Calculated properties

- hexagonal BeTiSi (space group P6_3/mmc): DFT-r2SCAN ρ_ph(300 K) along the most conductive axis 10.58 micro-ohm cm, ρ_max/ρ_min over crystal directions 1.42, Ziman resistivity ρ_e-ph at T = 77 K (r²SCAN) 0.97 micro-ohm cm, r2SCAN phonon-limited TCR at 300 K 0.436 % per K, Drude momentum relaxation time at T = 300 K calculated with r²SCAN 32.7 fs, r2SCAN plasma frequency 3.37 eV
- cubic Hf3P4 (space group I-43d), (321) slab: DFT-r2SCAN E_surf 1.13 J m-2